1. BaGe [Cmcm]: DFT (PBE) DOS within ~0.2 eV of EF 0.340 states/eV per atom
2. LiNiAl2 [Fm-3m], at 2 GPa: DFT (LDA) DOS within ~0.2 eV of EF 0.240 states/eV per atom, mean Fermi velocity ⟨vF⟩ 9.418 10⁵ m/s
3. MgCu2-type BaPd2, ε_biax = +2.4% in the (001) plane, all other strains zero: DFT (PBEsol) (remark: doubtful) DOS within ~0.2 eV of EF 0.247 states/eV per atom
4. Fe2Co2Pd [I4mm]: DFT (LDA) DOS within ~0.2 eV of EF 0.811 states/eV per atom, spin polarisation near the Fermi level -32.79 %, maximum site-projected spin moment 2.647 Bohr magnetons
5. AsTaTe4 [Cmmm]: DFT (PBE) DOS within ~0.2 eV of EF 0.405 states/eV per atom
6. YPtMg [P-62m]: DFT (r2SCAN) DOS within ~0.2 eV of EF 0.706 states/eV per atom
7. fluorite-type nickel disilicide: WC DOS within ~0.2 eV of EF 0.305 states/eV per atom, mean Fermi velocity ⟨vF⟩ 6.832 10⁵ m/s
8. Cu6PtGa [P4/mmm]: RPBE DOS within ~0.2 eV of EF 0.345 states/eV per atom
9. TaSi2 [I4/mmm]: DFT (PBEsol) DOS within ~0.2 eV of EF 0.276 states/eV per atom, mean Fermi velocity ⟨vF⟩ 7.645 10⁵ m/s
10. 1T-platinum diselenide: DFT (PBE) (remark: doubtful) DOS within ~0.2 eV of EF 0.227 states/eV per atom, mean Fermi velocity ⟨vF⟩ 3.919 10⁵ m/s
11. HfZrTiN3 [P3m1], -0.5% biaxial strain in the (0001) plane: SCAN DOS within ~0.2 eV of EF 0.328 states/eV per atom
12. alpha-tin, under biaxial strain of -0.5% in the (001) plane: LAK DOS within ~0.2 eV of EF 0.034 states/eV per atom, elastic strain energy 0.333 meV atom⁻¹, average in-plane stress (tensile positive) -0.305 GPa
13. TiCu [P-6m2], at 7.5 GPa: SCAN DOS within ~0.2 eV of EF 0.931 states/eV per atom, mean Fermi velocity ⟨vF⟩ 3.308 10⁵ m/s
14. elemental silver [Fm-3m]: rev-vdW-DF2 DOS within ~0.2 eV of EF 0.268 states/eV per atom, mean Fermi velocity ⟨vF⟩ 14.11 10⁵ m/s, orientationally averaged unscreened plasma frequency 9.142 eV, ρ × λ (directional average) 8.478 10⁻¹⁶ Ω m² [measured: plasma energy = 9.1 eV (Drude model parameter)]
15. C2Si3 [Imm2]: LAK DOS within ~0.2 eV of EF 0.128 states/eV per atom
16. Co4HfSi4Zr [C2/m], +3% uniaxial strain parallel to [100]: DFT (PBE) DOS within ~0.2 eV of EF 0.493 states/eV per atom, elastic strain energy 9.646 meV atom⁻¹, applied uniaxial stress (σ > 0 for tension) 7.702 GPa
17. CdI2-type ferrous iodide: r2SCAN+rVV10 DOS within ~0.2 eV of EF 0.887 states/eV per atom, mean Fermi velocity ⟨vF⟩ 1.407 10⁵ m/s, spin polarisation near the Fermi level -100 %, maximum site-projected spin moment 3.505 Bohr magnetons [measured: ordered moment = 3.7 μB (CdI2 type, for Fe)]
18. GeSiTaTi [Cm], under +1.8% shear between [001] and [010]: DFT (PBE) DOS within ~0.2 eV of EF 0.499 states/eV per atom, mean Fermi velocity ⟨vF⟩ 4.375 10⁵ m/s, elastic strain energy 0.950 meV atom⁻¹, τ 0.996 GPa
19. purple gold [Fm-3m], constrained to the AuGa2 lattice: DFT (PBE) DOS within ~0.2 eV of EF 0.319 states/eV per atom, mean Fermi velocity ⟨vF⟩ 10.89 10⁵ m/s, Hill shear modulus 34.63 GPa, Hill-averaged Young's modulus 89.42 GPa, elastic constant C11 102.5 GPa, elastic constant C12 55.78 GPa
20. Bi2SnSr [I4/mmm], -0.8% uniaxial strain parallel to [110]: BLYP (remark: doubtful: it relaxed to a cell whose proportions differ from the given one's by over 8%) DOS within ~0.2 eV of EF 0.429 states/eV per atom, elastic strain energy 0.187 meV atom⁻¹, applied uniaxial stress (σ > 0 for tension) -0.215 GPa
21. Pt2ScTa [Amm2]: AM05 DOS within ~0.2 eV of EF 0.647 states/eV per atom, mean Fermi velocity ⟨vF⟩ 3.247 10⁵ m/s
22. CdErInY [F-43m]: DFT (r2SCAN) DOS within ~0.2 eV of EF 1.420 states/eV per atom, mean Fermi velocity ⟨vF⟩ 1.870 10⁵ m/s, spin polarisation near the Fermi level -52.29 %, maximum site-projected spin moment 2.776 Bohr magnetons
23. Co2Mn [P-3m1], at a pressure of 2.5 GPa: DFT (LDA) DOS within ~0.2 eV of EF 1.478 states/eV per atom, mean Fermi velocity ⟨vF⟩ 2.983 10⁵ m/s
24. FeCo3 [Pm-3m]: DFT (PBE) DOS within ~0.2 eV of EF 1.046 states/eV per atom, spin polarisation near the Fermi level -55.73 %, maximum site-projected spin moment 2.554 Bohr magnetons